DFT results

According to HSE06-D3(BJ)//r2SCAN+rVV10, the reaction O-H* + Si(OMe)4 + MeNH2 → O-Si(OMe)3* + MeOH + MeNH2 (first ligand exchange) on α-cristobalite SiO2(101) surface with 4.9 single silanol groups/nm² (computational cell spanning 1.63 nm^2) (remark: r2SCAN+rVV10 missed its lab check on barriers) has an activation energy from the adsorbed state of 0.53 eV, a transition-state energy relative to the separated reactants of -1.38 eV, a transition-state energy relative to the adsorbed products of 0.91 eV and an overall barrier height including desorption, max(Ej − Ei) over all states i and later states j of 1.48 eV.